Calculated properties

crystalline BaF2 [Fm-3m], etch reaction BaF2(s) + H2(g) → BaHF(g) + HF(g) / r2SCAN+rVV10 / total reaction energy per atom removed 6.44 eV
GaF3(01-12) surface at a six-coordinate site, reaction Ga* + 3 F* + CH3OH(g) → Ga vacancy + GaF2(OCH3)(g) + HF(g) at a top Ga atom (originally bonded to 6 F), 2.01 nm² slab cell / r2SCAN+rVV10 (remark: this method missed its lab check on which materials etch) / total reaction energy per atom removed 4.87 eV
fluorinated monoclinic ZrO2(-111), with 18.0 F per nm², reaction Zr* + 4 F* + Htfac(g) → Zr vacancy + ZrF3(tfac)(g) + HF(g) (tfac = trifluoroacetylacetonate) at a top Zr atom (originally bonded to 6 F; already out on the surface, 6.4 Å from its lattice site), in a rebuilt form of the surface, 1.33 nm² cell / rev-vdW-DF2//r2SCAN+rVV10 (remark: r2SCAN+rVV10 missed its lab check on which materials etch; the surface has many rebuilt forms, and lower ones may exist; the surface is metastable, as it has a lower form) / total reaction energy per atom removed 2.00 eV
(110) surface of CuCl, reaction Cu* + Cl* + CH4(g) → Cu vacancy + Cu(CH3)(g) + HCl(g) at a top Cu atom (originally bonded to 3 Cl), 1.60 nm² slab cell / RPBE//r2SCAN+rVV10 (remark: r2SCAN+rVV10 missed its lab check on which materials etch; the whole slab distorted, so it may not be the real surface) / total reaction energy per atom removed 2.85 eV
crystalline LaCl3 [P63/m], etch reaction LaCl3(s) + 3 H(Me2amd)(g) → La(Me2amd)3(g) + 3 HCl(g) (Me2amd = N,N'-dimethylacetamidinate) / HSE06-D3(BJ)//r2SCAN+rVV10 (remark: only r2SCAN+rVV10 has a lab check's verdict) / total reaction energy per atom removed 5.22 eV
NiCl2(10-14) with a single NiCl2 unit added, reaction Ni* + 2 Cl* + NMe3(g) → NiCl2(NMe3)(g) at the added Ni atom (originally bonded to 4 Cl), 1.44 nm² slab cell / r2SCAN+rVV10 (remark: not checked against measurements) / total reaction energy per atom removed -0.01 eV
(-111) surface of HfF4, reaction Hf* + 4 F* + 3 H(Me2amd)(g) → Hf vacancy + HfF(Me2amd)3(g) + 3 HF(g) (Me2amd = N,N'-dimethylacetamidinate) at a top Hf atom (originally bonded to 6 F), 1.78 nm² slab cell / rev-vdW-DF2//r2SCAN+rVV10 (remark: r2SCAN+rVV10 missed its lab check on which materials etch) / total reaction energy per atom removed 3.66 eV
La2O3(0001) (hexagonal, bare surface), reaction La* + 3 HCl(g) + CO(g) → La vacancy holding 3 H + LaCl3(CO)(g) at a top La atom (originally bonded to 6 O), 1.20 nm² slab cell / rev-vdW-DF2//r2SCAN+rVV10 (remark: not checked against measurements) / total reaction energy per atom removed -1.36 eV
bulk YF3 [Pnma], etch reaction YF3(s) + 2 HBr(g) → YFBr2(g) + 2 HF(g) / ωB97M-V//r2SCAN+rVV10 (remark: only r2SCAN+rVV10 has a lab check's verdict) / total reaction energy per atom removed 4.76 eV
bulk Cu2O [Pn-3m], etch reaction 1/2 Cu2O(s) + CF3COOH(g) → Cu(CF3COO)(g) + 0.5 H2O(g) / rev-vdW-DF2//r2SCAN+rVV10 (remark: only r2SCAN+rVV10 has a lab check's verdict) / total reaction energy per atom removed 2.20 eV
α-AlF3(01-12) with one added AlF3 unit, reaction Al* + 3 F* + 2 Htfac(g) → AlF(tfac)2(g) + 2 HF(g) (tfac = trifluoroacetylacetonate) at the added Al atom (originally bonded to 5 F), 1.92 nm² cell / r2SCAN+rVV10 (remark: this method missed its lab check on which materials etch) / total reaction energy per atom removed 2.45 eV
SnF4(001), reaction Sn* + 4 F* + CH3COOH(g) → Sn vacancy + SnF3(CH3COO)(g) + HF(g) at a top Sn atom (originally bonded to 6 F), 1.65 nm² cell / HSE06-D3(BJ)//r2SCAN+rVV10 (remark: r2SCAN+rVV10 missed its lab check on which materials etch) / total reaction energy per atom removed 3.74 eV
ScF3(100) at its fivefold site, reaction Sc* + 3 F* + H2O(g) → Sc vacancy + ScF2(OH)(g) + HF(g) at a top Sc atom (originally bonded to 5 F), 1.62 nm² cell / RPBE//r2SCAN+rVV10 (remark: r2SCAN+rVV10 missed its lab check on which materials etch; includes a rearrangement of the surface; the vacancy's form may be peculiar to r2SCAN+rVV10) / total reaction energy per atom removed 5.26 eV
CaF2(111), reaction Ca* + 2 F* + H(Me2amd)(g) → Ca vacancy + CaF(Me2amd)(g) + HF(g) (Me2amd = N,N'-dimethylacetamidinate) at a top Ca atom (originally bonded to 7 F), 1.52 nm² cell / HSE06-D3(BJ)//r2SCAN+rVV10 (remark: r2SCAN+rVV10 missed its lab check on which materials etch) / total reaction energy per atom removed 6.64 eV
bulk PdCl2 [Pnnm], etch reaction PdCl2(s) + Hhfac(g) → PdCl(hfac)(g) + HCl(g) / r2SCAN+rVV10 / total reaction energy per atom removed 2.50 eV
(110) surface of ZnF2, reaction Zn* + 2 F* + 2 iPrOH(g) → Zn vacancy + Zn(OiPr)2(g) + 2 HF(g) at a top Zn atom (originally bonded to 5 F), 1.65 nm² slab cell / rev-vdW-DF2//r2SCAN+rVV10 (remark: r2SCAN+rVV10 missed its lab check on which materials etch) / total reaction energy per atom removed 3.68 eV
crystalline SnO2 [P42/mnm], etch reaction SnO2(s) + 4 Htfac(g) → Sn(tfac)4(g) + 2 H2O(g) (tfac = trifluoroacetylacetonate) / ωB97M-V//r2SCAN+rVV10 (remark: only r2SCAN+rVV10 has a lab check's verdict) / total reaction energy per atom removed 0.69 eV
(110) surface of MgF2, reaction Mg* + 2 F* + 2 Hdmae(g) → Mg vacancy + Mg(dmae)2(g) + 2 HF(g) (dmae = 2-dimethylaminoethoxide) at a top Mg atom (originally bonded to 5 F), 1.58 nm² slab cell / r2SCAN+rVV10 (remark: this method missed its lab check on which materials etch) / total reaction energy per atom removed 6.04 eV
amorphous ZrF4, reaction Zr* + 4 F* + SiBr4(g) → Zr vacancy + ZrF3Br(g) + SiFBr3(g) at a top Zr atom (originally bonded to 6 F), 1.39 nm² cell / r2SCAN+rVV10 (remark: this method missed its lab check on which materials etch; one site of one small amorphous model) / total reaction energy per atom removed 2.60 eV
(-111) surface of HfF4, reaction Hf* + 4 F* + Sn(acac)2(g) → Hf vacancy + HfF3(acac)(g) + SnF(acac)(g) at a top Hf atom (originally bonded to 6 F), 1.78 nm² slab cell / ωB97M-V//r2SCAN+rVV10 (remark: r2SCAN+rVV10 missed its lab check on which materials etch) / total reaction energy per atom removed 2.42 eV
(10-14) surface of MnCl2, reaction Mn* + 2 Cl* + 2 H2O(g) → Mn vacancy + Mn(OH)2(g) + 2 HCl(g) at a top Mn atom (originally bonded to 5 Cl), 1.58 nm² slab cell / rev-vdW-DF2//r2SCAN+rVV10 (remark: r2SCAN+rVV10 missed its lab check on which materials etch) / total reaction energy per atom removed 3.90 eV
non-crystalline HfOF2, reaction Hf* + 4 F* + 3 Ga(NMe2)3(g) → Hf vacancy + HfF(NMe2)3(g) + 3 GaF(NMe2)2(g) at a top Hf atom (originally bonded to 6 F), 1.39 nm² slab cell / HSE06-D3(BJ)//r2SCAN+rVV10 (remark: r2SCAN+rVV10 missed its lab check on which materials etch; one site of one small amorphous model) / total reaction energy per atom removed 3.77 eV
(111) surface of CdF2, reaction Cd* + 2 F* + SiBr4(g) → Cd vacancy + CdFBr(g) + SiFBr3(g) at a top Cd atom (originally bonded to 7 F), 1.50 nm² slab cell / HSE06-D3(BJ)//r2SCAN+rVV10 (remark: r2SCAN+rVV10 missed its lab check on which materials etch) / total reaction energy per atom removed 2.61 eV
fluorinated α-Al2O3(0001) with 15.3 F/nm², reaction Al* + 3 F* + 3 CF3COOH(g) → Al vacancy + Al(CF3COO)3(g) + 3 HF(g) at a top Al atom (originally bonded to 3 O and 3 F), 1.37 nm² slab cell / HSE06-D3(BJ)//r2SCAN+rVV10 (remark: r2SCAN+rVV10 missed its lab check on which materials etch) / total reaction energy per atom removed 4.56 eV